(010) C22H24CuN4O4 surface (P-1, #2), outermost layer H (out of C2H), subsurface CH2, 2 C (out of C2H) and H, from the bulk band edges
functional: r2SCAN+rVV10
ionization potential (IP): 5.15 eV